C11b-WSi2 (114)[1-10] STGB with interstitial B, ground-state interstitial site, Γ = 1/0.82 atoms/nm² by r2SCAN (remark: not checked against measurements) => segregation energy relative to an interstitial site in bulk WSi2 (negative = favourable) -1.85 eV